DFT results

HfZrTi2Se2Te6 in Pm, 1 + 1 superlattice / r²SCAN+D3(BJ) / D(E) averaged from about 0.4 eV below to about 0.4 eV above E$_F$: 0.358 states/eV per atom
NbMoS$_4$ in R3m, 1 + 1 superlattice / BEEF-vdW / D(E) averaged from about 0.4 eV below to about 0.4 eV above E$_F$: 0.386 states/eV per atom
SrCaAu$_2$Bi$_2$ in P3m1, 1 + 1 superlattice / LAK / D(E) averaged from about 0.4 eV below to about 0.4 eV above E$_F$: 0.083 states/eV per atom
Ni$_3$HgAlGa in Pmmm, 1 + 1 superlattice / DFT-r2SCAN / D(E) averaged from about 0.4 eV below to about 0.4 eV above E$_F$: 0.457 states/eV per atom
CuPtAl$_3$ in P2/m, 1 + 1 superlattice / DFT-r2SCAN / D(E) averaged from about 0.4 eV below to about 0.4 eV above E$_F$: 0.191 states/eV per atom
ordered InSe$_{0.5}$S$_{0.5}$ in P4/nmm, 4 + 4 superlattice / SG4 (remark: doubtful: the k-mesh, or the interpolation on it, may be too coarse) / D(E) averaged from about 0.4 eV below to about 0.4 eV above E$_F$: 0.419 states/eV per atom
ordered Cd$_{0.5}$Hg$_{0.5}$Se in P4/mmm, 1 + 1 superlattice / DFT-HSE06 / D(E) averaged from about 0.4 eV below to about 0.4 eV above E$_F$: 0.205 states/eV per atom
Nb2Ta2AlGa in P-6m2, 1 + 1 superlattice / vdW-DF-cx / D(E) averaged from about 0.4 eV below to about 0.4 eV above E$_F$: 0.734 states/eV per atom